[rev-vdW-DF2] CH3 adsorbed on Ir(111) precovered with 2.9 CH2CHCH2 per nm², 1.03 nm² cell: shortest C–Ir bond length between adsorbate and surface = 2.12 Å, adsorbate C–H bond length = 1.10 Å